Calculated properties

We ran DFT (r2SCAN) on thorium digermanide (space group I41/amd) (biaxial ε∥ = -0.75%, (001) plane) and found that its strain normal to the (001) plane is 0.993 %.
We ran rVV10 on ordered Sn0.5Ge0.5O (space group P4/nmm) (biaxial ε∥ = +0.75%, (001) plane) and found that its strain normal to the (001) plane is -0.544 %.
We ran DFT-PBE on ordered CdS0.5Se0.5 (space group P-4m2) (biaxial ε∥ = -1.2%, (001) plane) and found that its strain normal to the (001) plane is 1.657 %.
When CoFe2Pd (space group P4/mmm) (biaxial ε∥ = -1.2%, (001) plane) is calculated with DFT-PBE, the strain normal to the (001) plane is 1.544 %.
When In3Mg3Si2 (space group Pm) (biaxial ε∥ = -3.6%, (001) plane) is calculated with DFT-PBE, the strain normal to the (001) plane is 3.306 %.
When ordered Hf0.75Zr0.25O2 (space group P-42m) (biaxial ε∥ = -1.5%, (001) plane) is calculated with DFT (r2SCAN), the strain normal to the (001) plane is 0.723 %.
When GeHf2 (space group I4/mcm) (biaxial ε∥ = +2%, (001) plane) is calculated with DFT-PBE, the strain normal to the (001) plane is -1.298 %.
We ran DFT-PBEsol on MoGeSi (space group I4mm) (-3% biaxial strain in the (001) plane) and found that its strain normal to the (001) plane is 1.525 %.
When Sr2NbTiO6 (space group P4/mmm) (-0.5% biaxial strain in the (001) plane) is calculated with DFT-PBEsol, the strain normal to the (001) plane is 0.264 %.
We ran DFT-PBEsol on Co2Fe3Ni (space group P4/mmm) (biaxial ε∥ = -3.6%, (001) plane) and found that its strain normal to the (001) plane is 7.711 %.
We ran DFT-PBE on ordered Mg0.25Cd0.5Zn0.25Te (space group I-4) (biaxial ε∥ = -0.5%, (001) plane) and found that its strain normal to the (001) plane is 0.620 %.
We ran DFT-PBE on rutile (titanium(IV) oxide) (biaxial ε∥ = +3%, (001) plane) and found that its strain normal to the (001) plane is -1.610 %.